First-principles data

With HSE06-D3(BJ)//r²SCAN+rVV10, we obtain for the etch step (*Si)GeH2F + H2O(g) → *SiH + GeH2F(OH)(g) (H2O breaking the last Ge-Si back bond) on Si(111), with one H on each top Si atom (1.15 nm² cell) (remark: its k-points omit Γ, so the gap may be too wide) a lowest unoccupied level of the slab (after the step, with any gaseous product gone, relative to vacuum) of -3.42 eV.